DFT results

tetragonal barium titanate / SOGGA / calculated band gap 1.82 eV; vs lab value: band gap = 3.3 eV (perovskite, approximate)
TiF4 [Fdd2] / r2SCAN0 / calculated band gap 7.84 eV
Ba2LaNbO6 [R-3], +1.6% biaxial strain in the (0001) plane / PBEsol / calculated band gap 3.16 eV
PrPdSn [P-62m] / MS1 / calculated band gap 0.00 eV
MoWSrBaO₈ [#82] / HSE06 / calculated band gap 5.77 eV
GeSi₄C₄Sn [#82] / r2SCANh / calculated band gap 1.82 eV
ZnLiNO₄ [#82] / M06 / calculated band gap 6.94 eV
CaC2-type barium peroxide / HSE06 / calculated band gap 3.90 eV
Li₂Be₂PBi [#99] / AK13 / calculated band gap 1.17 eV
Zn₃S₂Se [#119], -1.5% biaxial strain parallel to (100), zero out-of-plane strain / BLYP+D3(BJ) / calculated band gap 2.00 eV
Cu₁₀PtCo [#12], external pressure of 6 GPa / HSE06 / calculated band gap 0.00 eV
Hf2CuPdAl2 [C2/m] / HSE06 / calculated band gap 0.00 eV